Computed values

Mg3CdSSeTe2 in Cm, at 3 GPa by PBEsol (remark: without LO-TO splitting) => highest zone-center phonon 347 cm-1
Al₂CaTe₄ in P4/nbm, +1% (001) biaxial strain by ωB97X => calculated band gap 6.14 eV
Na2InGaSe4 in I-4, at 1.5 GPa by HSE06 (remark: without LO-TO splitting) => highest zone-center phonon 262 cm-1
Gd2MnFe2 in Immm by PBEsol => density of states within about 0.2 eV of the Fermi level 1.122 states/eV per atom, spin polarisation near the Fermi level 0.91 %, largest spin moment on one atom 7.114 μB